Simulation summary

## amorphous InGaZnO4 cooled from the melt at 270 K/ps, Ga atom (bonded to 4 O; 3.82 Å from the defect) at interstitial H (charge +1; as a hydroxyl; nearest metals Ga at 2.5 Å, Zn at 2.5 Å, Ga at 2.7 Å, Ga at 3.4 Å and In at 3.4 Å)
r2SCAN results
remark: not checked against measurements; a learned potential made the glass; without the cell's charged background, about 0.2 eV higher per unit of positive charge; with the core hole its sign may differ
initial-state Ga 1s binding-energy shift (relative to its element's mean in the defect-free film): 0.65 eV
initial-state Ga 1s binding-energy shift (relative to the same atom without the defect): 0.04 eV